Calculated properties

monoclinic HfO2, Ta–N complex (Ta(Hf)–N(i)), charge 0, at a 3-fold site of O, C1 symmetry, atom: the defect's N, with 1 O, 1 Ta and 2 Hf as neighbours
functional: DFT (r2SCAN)
maximum eigenvalue of the atom's 3×3 on-site Hessian block (all other atoms frozen): 32.5 eV/Å²
second-largest eigenvalue of the single-atom Hessian (all other atoms frozen): 17.1 eV/Å²
self-force constant along the softest principal axis with the rest of the lattice frozen: 9.97 eV/Å²

beta-Si3N4, N interstitial (N(i)), charge +1, C1 symmetry, atom: the defect's N, with 1 N and 2 Si as neighbours
functional: DFT (r2SCAN)
remark: the structure may be metastable in r2SCAN
maximum eigenvalue of the atom's 3×3 on-site Hessian block (all other atoms frozen): 76.5 eV/Å²
second-largest eigenvalue of the single-atom Hessian (all other atoms frozen): 23.3 eV/Å²
self-force constant along the softest principal axis with the rest of the lattice frozen: 7.70 eV/Å²

alpha-quartz SiO2, B–vacancy complex (B(Si)–V(O)), charge +1, C1 symmetry, atom: the defect's B, with 3 O as neighbours
functional: DFT (r2SCAN)
maximum eigenvalue of the atom's 3×3 on-site Hessian block (all other atoms frozen): 52.5 eV/Å²
second-largest eigenvalue of the single-atom Hessian (all other atoms frozen): 49.7 eV/Å²
self-force constant along the softest principal axis with the rest of the lattice frozen: 15.5 eV/Å²

4H-SiC (P63mc, No. 186), C–C complex (C(i)–C(i)), 4H polytype, charge 0, Cs symmetry, atom: the other of the defect's two C, with 2 C and 2 Si as neighbours
functional: DFT (r2SCAN)
maximum eigenvalue of the atom's 3×3 on-site Hessian block (all other atoms frozen): 63.6 eV/Å²
second-largest eigenvalue of the single-atom Hessian (all other atoms frozen): 53.8 eV/Å²
self-force constant along the softest principal axis with the rest of the lattice frozen: 10.6 eV/Å²

diamond-cubic Ge (Fd-3m), N on Ge's site next to Si on Ge's site, at the measured lattice, charge +1, C3v symmetry, atom: the defect's Si, with 1 N and 3 Ge as neighbours
functional: DFT (r2SCAN)
maximum eigenvalue of the atom's 3×3 on-site Hessian block (all other atoms frozen): 11.6 eV/Å²
second-largest eigenvalue of the single-atom Hessian (all other atoms frozen): 11.6 eV/Å²
self-force constant along the softest principal axis with the rest of the lattice frozen: 11.6 eV/Å²

diamond cubic Si (Fd-3m, No. 227), Sn–N complex (Sn(Si)–N(i)), charge -1, Cs symmetry, atom: the defect's N, with 3 Si as neighbours
functional: DFT (r2SCAN)
maximum eigenvalue of the atom's 3×3 on-site Hessian block (all other atoms frozen): 35.1 eV/Å²
second-largest eigenvalue of the single-atom Hessian (all other atoms frozen): 23.3 eV/Å²
self-force constant along the softest principal axis with the rest of the lattice frozen: 3.95 eV/Å²

2H-AlN, B–Be complex (B(Al)–Be(Al)), charge -1, C1 symmetry, atom: the defect's B, with 4 N as neighbours
functional: DFT (r2SCAN)
maximum eigenvalue of the atom's 3×3 on-site Hessian block (all other atoms frozen): 17.7 eV/Å²
second-largest eigenvalue of the single-atom Hessian (all other atoms frozen): 15.1 eV/Å²
self-force constant along the softest principal axis with the rest of the lattice frozen: 12.6 eV/Å²

monoclinic ZrO2, Si–H complex (Si(Zr)–H(i)), charge -1, C1 symmetry, atom: the defect's Si, with 1 H, 3 O and 1 Zr as neighbours
functional: DFT (r2SCAN)
maximum eigenvalue of the atom's 3×3 on-site Hessian block (all other atoms frozen): 50.1 eV/Å²
second-largest eigenvalue of the single-atom Hessian (all other atoms frozen): 42.1 eV/Å²
self-force constant along the softest principal axis with the rest of the lattice frozen: 34.0 eV/Å²

ordered Hf0.5Zr0.5O2 (Pc, No. 7), Ti–H complex (Ti(Hf)–H(i)), polar orthorhombic phase, Hf and Zr in alternate (001) planes, charge +1, C1 symmetry, atom: the defect's H, with 1 O, 1 Ti and 1 Zr as neighbours
functional: DFT (r2SCAN)
maximum eigenvalue of the atom's 3×3 on-site Hessian block (all other atoms frozen): 46.0 eV/Å²
second-largest eigenvalue of the single-atom Hessian (all other atoms frozen): 2.99 eV/Å²
self-force constant along the softest principal axis with the rest of the lattice frozen: 2.06 eV/Å²
harmonic zero-point energy difference (H minus D): 91 meV

β-Ga2O3 (C2/m, No. 12), substitutional P impurity at the Ga site (P(Ga)), charge +2, at a 4-fold site of Ga, Cs symmetry, atom: the defect's P, with 4 O as neighbours
functional: DFT (r2SCAN)
maximum eigenvalue of the atom's 3×3 on-site Hessian block (all other atoms frozen): 60.6 eV/Å²
second-largest eigenvalue of the single-atom Hessian (all other atoms frozen): 58.1 eV/Å²
self-force constant along the softest principal axis with the rest of the lattice frozen: 53.7 eV/Å²

zinc-blende BN, Be–C complex (Be(B)–C(N)), charge 0, C3v symmetry, atom: the defect's Be, with 3 N and 1 C as neighbours
functional: DFT (r2SCAN)
maximum eigenvalue of the atom's 3×3 on-site Hessian block (all other atoms frozen): 28.4 eV/Å²
second-largest eigenvalue of the single-atom Hessian (all other atoms frozen): 27.2 eV/Å²
self-force constant along the softest principal axis with the rest of the lattice frozen: 9.08 eV/Å²

cubic GaAs, substitutional B impurity at the Ga site (B(Ga)), charge 0, Td symmetry, atom: the defect's B, with 4 As as neighbours
functional: DFT (r2SCAN)
maximum eigenvalue of the atom's 3×3 on-site Hessian block (all other atoms frozen): 9.21 eV/Å²
second-largest eigenvalue of the single-atom Hessian (all other atoms frozen): 9.20 eV/Å²
self-force constant along the softest principal axis with the rest of the lattice frozen: 9.19 eV/Å²

α-Al2O3 (R-3c), F on O's site next to N on O's site, charge 0, C1 symmetry, atom: the defect's F, with 4 Al as neighbours
functional: DFT (r2SCAN)
maximum eigenvalue of the atom's 3×3 on-site Hessian block (all other atoms frozen): 13.8 eV/Å²
second-largest eigenvalue of the single-atom Hessian (all other atoms frozen): 9.26 eV/Å²
self-force constant along the softest principal axis with the rest of the lattice frozen: 5.89 eV/Å²

C (Fd-3m, No. 227), H at an interstitial site (H(i)), charge +1, C1 but nearly C2 symmetry, atom: the defect's H, with 2 C as neighbours
functional: DFT (r2SCAN)
maximum eigenvalue of the atom's 3×3 on-site Hessian block (all other atoms frozen): 34.2 eV/Å²
second-largest eigenvalue of the single-atom Hessian (all other atoms frozen): 9.81 eV/Å²
self-force constant along the softest principal axis with the rest of the lattice frozen: 0.62 eV/Å²
harmonic zero-point energy difference (H minus D): 86 meV